With HSE06 on r²SCAN geometries, we obtain for an O atom (bonded to 1 In, 2 Ga and 1 Zn; 3.07 Å from the defect) at interstitial H (charge -1; as H on metal; nearest metals In at 1.8 Å, Ga at 1.9 Å, Ga at 2.5 Å, Ga at 2.8 Å and In at 3.8 Å) in a-InGaZnO₄ cooled at a rate of 3 × 10¹² K/s (remark: such values missed their lab check; a learned potential made the glass; usually not the lowest form at this charge; includes a lasting rearrangement of the glass) a quadrupole coupling C_Q of ¹⁷O of -2.55 MHz.